1. BAs (F-43m) with S on 3.12% of the As sites (1.1×10²¹ cm⁻³), periodic array of neutral dopants, at the undoped r2SCAN lattice, no spin-orbit coupling: TASK on r²SCAN geometries (remark: not checked against measurements) number of free electrons per dopant 1
2. cubic BN (F-43m) with a 6.25% O fraction on the N sublattice (5.3×10²¹ cm⁻³), periodic dopants in charge state q = 0, undoped lattice parameters from r2SCAN, w/o SOC: LAK on r²SCAN geometries (remark: not checked against measurements) number of free electrons per dopant 1
3. Cl_S-doped wurtzite CdS (P63mc, 2.78% of S sites, 5.5×10²⁰ cm⁻³), periodically arranged neutral impurities, cell dimensions from r2SCAN+rVV10 for the undoped crystal, no spin-orbit interaction: TASK on r²SCAN geometries (remark: not checked against measurements) number of free electrons per dopant 1
4. Ia-3 phase of In2O3 with bromine incorporated at 1.04% of its oxygen sites (4.8×10²⁰ dopants per cm³), periodic dopants in charge state q = 0, undoped lattice parameters from r2SCAN, w/o SOC: r2SCAN (remark: not checked against measurements) number of free electrons per dopant 1
5. InN (P63mc) with Te on 6.25% of the N sites (2.0×10²¹ cm⁻³), periodic array of neutral dopants, at the undoped r2SCAN lattice, no spin-orbit coupling: LAK on r²SCAN geometries (remark: not checked against measurements) number of free electrons per dopant 1
6. InAlP2 (P-4m2) with Te replacing 6.25% of the P atoms, i.e. 1.4×10²¹ Te atoms per cm³, neutral dopants arranged periodically in an ordered alloy, fixed undoped r2SCAN cell, without spin-orbit interaction: HSE06 on r²SCAN geometries (remark: not checked against measurements) number of free electrons per dopant 1, computed band gap of the undoped host 2.266 eV
7. P3̅m1 HfS2 with Cl at 6.2×10²⁰ cm⁻³ on 2.08% of S sites, layered bulk, neutral dopants in a periodic supercell, undoped r2SCAN+rVV10 lattice parameters, without SOC: HSE06 on r²SCAN+rVV10 geometries (remark: not checked against measurements) number of free electrons per dopant 1, computed band gap of the undoped host 1.855 eV
8. Zn-site-doped ZnO (P63mc, [V]/([V]+[Zn]) = 6.25%, N_V = 2.6×10²¹ cm⁻³), periodic dopants in charge state q = 0, undoped lattice parameters from r2SCAN, w/o SOC: HSE06 on r²SCAN geometries (remark: not checked against measurements; one dopant per cell can't show mixed charge states) number of free electrons per dopant 1
9. Cl_S-doped wurtzite CdS (P63mc, 6.25% of S sites, 1.2×10²¹ cm⁻³), periodically arranged neutral impurities, cell dimensions from r2SCAN+rVV10 for the undoped crystal, no spin-orbit interaction: r2SCAN (remark: not checked against measurements) number of free electrons per dopant 1
10. cubic SrTiO3 (Pm-3m) with a 12.5% Sb fraction on the Ti sublattice (2.1×10²¹ cm⁻³), periodic dopants in charge state q = 0, undoped lattice parameters from r2SCAN, w/o SOC: HSE06 on r²SCAN geometries (remark: not checked against measurements; forms that distort the whole host were lower) number of free electrons per dopant 1
11. ZnTe (F-43m) with I on 6.25% of the Te sites (1.1×10²¹ cm⁻³), periodic array of neutral dopants, at the undoped r2SCAN+rVV10 lattice, no spin-orbit coupling: r2SCAN (remark: not checked against measurements) number of free electrons per dopant 1
12. F-substituted α-Ga2O3 (R-3c) ([F] = 2.6×10²¹ cm⁻³, 4.17% of O sites), periodic dopants in charge state q = 0, undoped lattice parameters from r2SCAN, w/o SOC: TASK on r²SCAN geometries (remark: not checked against measurements) number of free electrons per dopant 1